We ran DD-r2SCANH on Sn2PtS3Se3 (Cm) ((001) biaxial strain, ε_∥ = +2%, ε_⊥ = 0) and found that its computed smallest valence-to-conduction band gap at the same k-point is 1.884 eV.